Compound  Space group  Method  Remark  E_f [eV atom⁻¹]
VIr7  Fm-3m  HSE06  -  -0.26
BeCd3S2Se2  R3m, No. 160  r²SCAN+rVV10  doubtful: it includes the strain energy of another functional's geometry  -0.77
K3Hf2ZrTe6  Cm, No. 8  PBEsol  doubtful: it relaxed to a cell whose proportions differ from the given one's by over 8%  -0.91
SnGe5  P3m1, No. 156  r2SCAN  -  0.04
Lu4SnC2Sb  P-6m2, No. 187  PBEsol  -  -0.70
In4SbAsBi2  I-4, No. 82  r2SCAN  -  -0.19
BaSr2ZnSi2O8  P-3m1, No. 164  r2SCAN  -  -3.03
InGaAsSb  R3m  r2SCAN  -  -0.27
KCdF2Br  P4/mmm, No. 123  PBEsol  -  -2.01
In2SeMoO8  Cmmm, No. 65  SOGGA11  -  -1.00
InAl2Te3  C2/m  rVV10  -  -0.34
Mo2GaC  P-6m2, No. 187  BLYP  -  -0.04